{"compound": "Cu8Gd3Pb4", "space_group": "P63mc", "method": "PBE+U", "net spin moment [Bohr magnetons per atom]": 1.5}
{"compound": "FeNbO6Pb2", "space_group": "P4/mmm", "method": "DFT (PBEsol)", "net spin moment [Bohr magnetons per atom]": 0.3}
{"compound": "CaMn2O4", "space_group": "C2/c", "method": "DFT (PBE)", "net spin moment [Bohr magnetons per atom]": 0.0}
{"compound": "FeLaO6Sc2", "space_group": "R3", "method": "DFT (PBEsol)", "net spin moment [Bohr magnetons per atom]": 0.5}
{"compound": "B1 ErSb", "method": "DFT (PBE)", "net spin moment [Bohr magnetons per atom]": 1.3}
{"compound": "Co5Zn8", "space_group": "I-43m", "method": "RPBE", "net spin moment [Bohr magnetons per atom]": 0.5}
{"compound": "MnSeTeZn", "space_group": "R-3m", "method": "DFT-LDA", "net spin moment [Bohr magnetons per atom]": 0.8}
{"compound": "I2MoP2V", "space_group": "P-6m2", "system": "at p = 1.5 GPa", "method": "r2SCAN meta-GGA", "remark": "doubtful", "net spin moment [Bohr magnetons per atom]": 0.5}
{"compound": "Co3FeSi4", "space_group": "R3", "method": "DFT (PBE)", "net spin moment [Bohr magnetons per atom]": 0.1}
{"compound": "CdCuO4Zn2", "space_group": "Pm", "method": "optB88-vdW", "net spin moment [Bohr magnetons per atom]": 0.1}
{"compound": "Se2V", "system": "freestanding sheet, biaxially strained in plane by +2%", "method": "HSE06 hybrid DFT", "net spin moment [Bohr magnetons per atom]": 0.3}
{"compound": "CuFeV2O7", "space_group": "C2", "method": "DFT (PBEsol)", "net spin moment [Bohr magnetons per atom]": 0.4}
{"compound": "NiCO3", "space_group": "R-3c", "system": "+1% uniaxial strain along [11-20]", "method": "LDA+U", "net spin moment [Bohr magnetons per atom]": 0.0}
{"compound": "Fe2Ga", "space_group": "Cmmm", "system": "at p = 9 GPa", "method": "DFT (PBEsol)", "net spin moment [Bohr magnetons per atom]": 0.0}
{"compound": "Al3Co2Cu", "space_group": "C2/m", "system": "-2.4% equibiaxial strain in (001)", "method": "DFT (PBE)", "net spin moment [Bohr magnetons per atom]": 0.2}
{"compound": "layered LiNiO2", "space_group": "R-3m", "system": "-0.75% equibiaxial strain in (0001)", "method": "DFT (PBEsol)", "net spin moment [Bohr magnetons per atom]": 0.2}
{"compound": "Li2MnSiO4", "space_group": "Fmm2", "system": "+1% biaxial strain in the (100) plane", "method": "DFT (PBE)", "net spin moment [Bohr magnetons per atom]": 0.0}
{"compound": "Br2MnO2Ti", "space_group": "Pmm2", "system": "-1% equibiaxial strain in (001)", "method": "rev-vdW-DF2", "net spin moment [Bohr magnetons per atom]": 0.8}
{"compound": "FeLa2O6Sc", "space_group": "R-3", "system": "at p = 5 GPa", "method": "DFT (PBEsol)", "net spin moment [Bohr magnetons per atom]": 0.1}
{"compound": "Ba2FeNbO6", "space_group": "P4/mmm", "method": "DFT (PBE)", "remark": "not the ground state", "net spin moment [Bohr magnetons per atom]": 0.4}
{"compound": "KO10Sr2V3", "space_group": "P4/mmm", "method": "PBE+U", "net spin moment [Bohr magnetons per atom]": 0.0}
{"compound": "CaCu5-type LaNi5", "system": "+1% equibiaxial strain in (0001)", "method": "r2SCAN meta-GGA", "net spin moment [Bohr magnetons per atom]": 0.3}
{"compound": "FeV", "space_group": "Pm-3m", "measured": "saturation moment per atom 0.49 μB (CuZn type, 0 K, ordered state)", "method": "SCAN", "remark": "doubtful", "net spin moment [Bohr magnetons per atom]": 0.4}
{"compound": "B2 MnNi", "method": "r2SCAN meta-GGA", "net spin moment [Bohr magnetons per atom]": 2.4}
{"compound": "MgMnSe2", "space_group": "P-4m2", "method": "TPSS", "net spin moment [Bohr magnetons per atom]": 0.0}
{"compound": "Cr2HgS4", "space_group": "Fd-3m", "system": "under uniaxial strain of -3% in the [110] direction", "measured": "unstrained Cr2HgS4 (spinel, Fd-3m): saturation moment per atom 0.757 μB (4 K)", "method": "r2SCAN meta-GGA", "net spin moment [Bohr magnetons per atom]": 0.9}
{"compound": "FeMnNi2", "space_group": "Pmmm", "method": "DFT (PBEsol)", "net spin moment [Bohr magnetons per atom]": 1.8}
{"compound": "AsFeGaMn", "space_group": "P21", "system": "ε_biax = +2.25% in the (010) plane, all other strains zero", "method": "DFT-LDA", "net spin moment [Bohr magnetons per atom]": 0.8}
{"compound": "Ba2MnO6V", "space_group": "Fm-3m", "method": "PBE+U", "net spin moment [Bohr magnetons per atom]": 0.4}
{"compound": "CCrHfN", "space_group": "P4/mmm", "method": "LAK", "net spin moment [Bohr magnetons per atom]": 0.6}
{"compound": "BrPV2", "space_group": "Amm2", "system": "at p = 2.5 GPa", "method": "r2SCAN meta-GGA", "net spin moment [Bohr magnetons per atom]": 0.2}
{"compound": "Fe5Ni2Pd2Pt", "space_group": "P4mm", "system": "using the Fe5Co2PtNi2 cell parameters", "method": "DFT (PBEsol)", "net spin moment [Bohr magnetons per atom]": 1.6}